1. hexagonal LiBaP in P-6m2, substitutional lanthanum on the barium site, 1 in 8: optB88-vdW (remark: doubtful: the moment doesn't fit the electron count, so bands are partly filled on this k-mesh) net magnetic moment of the simulation cell (spin only) 0.786 μB, maximum atom-resolved spin moment 0.112 μB
2. V6RhGa in Pm-3, Au substituting for Rh, 1 in 4: WC (remark: doubtful: it includes the strain energy of another functional's geometry) substitution energy E_sub 1.12 eV
3. VNbO4 in I41/a, (001) surface, 12.6 Å film: PBEsol+U (remark: doubtful: it includes the strain energy of another functional's geometry) specific surface energy 0.63 J m⁻²
4. CoPd, (0001) film, about 8 Å thick ({111} on the underlying cubic axes): r2SCAN net magnetization 1.10 μB per atom
5. hexagonal Mg₂NiSi(11-20) in P6₃/mmc, 8.2 Å film: PBEsol density of states N(E) averaged over approximately EF ± 0.2 eV 0.266 states/eV per atom
6. tetragonal MgAg₆Al in P4/mmm, neutral aluminum vacancy, 32-atom cell, from the pure elements: r²SCAN+D3(BJ)-ATM E_form 1.06 eV
7. monoclinic ordered Hg₀.₅Zn₀.₅S in Pm, neutral sulfur vacancy (site 5 of 6), 24-atom cell, from the pure elements: PBEsol E_form 1.30 eV
8. monoclinic ordered BiSbSe₁.₅Te₁.₅ in C2/m: LDA (VWN) computed E_gap (HOMO-LUMO) 0.138 eV
9. tetragonal Co₃Ni(100) in I4/mmm, 5.2 Å film: HSE06 net magnetization 1.71 μB per atom
10. hexagonal RbK₂Bi in P-6m2, substitutional sodium on the potassium site (next to 3 Bi and 6 K), 1 in 12: r2SCAN a 6.169 Å, c-axis length 11.29 Å, average bond length at the dopant site (9 nearest neighbors) 3.728 Å, atomic volume change ΔΩ/Ω0 -1.671 %
11. trigonal GaAl₅N₆ in P3m1, neutral aluminum vacancy (site 1 of 5), 48-atom cell: r2SCAN average outward relaxation of the first-neighbor shell around the defect 0.209 Å, maximum host-atom displacement 0.241 Å
12. orthorhombic ZrGeSeTe₃ in Cmc2₁, 2D sheet, 1 layer: rVV10 computed lowest direct bandgap 0.966 eV